Calculations on gaseous Mn(MeCp)(CO)2 (name: dicarbonyl(methylcyclopentadienyl)manganese) with ωB97M-V//ωB97X-D3(BJ) yield a Mn 3d share of the extra electron's orbital in the relaxed anion of 38 %, a C 2p share of the extra electron's orbital in the relaxed anion of 38 %, a O 2p share of the extra electron's orbital in the relaxed anion of 21 % and a root-mean-square radius of the extra electron's orbital in the relaxed anion of 1.8 Å.
Calculations on gaseous MnCl(CO) (name: carbonylchloromanganese) with ωB97M-V//ωB97X-D3(BJ) (remark: spin-contaminated; the ion may have a lower form) yield a Mn 3d share of the extra electron's orbital in the relaxed anion of 38 %, a C 2p share of the extra electron's orbital in the relaxed anion of 34 %, a O 2p share of the extra electron's orbital in the relaxed anion of 21 %, a share of the extra electron's orbital in the relaxed anion that lies outside the free atoms' occupied shells of 6 % and a root-mean-square radius of the extra electron's orbital in the relaxed anion of 1.6 Å.